BaBe2(BO3)F3 (P6322)
functional: r2SCAN+rVV10
total magnetic moment per atom: 0.00 Bohr magnetons per atom

RhVS4 (Pca21)
functional: r2SCAN+rVV10
total magnetic moment per atom: 0.00 Bohr magnetons per atom